Ga3WMo2O12 (space group C2/m, no. 12) | r2SCAN | V/N: 10.6 Å³/atom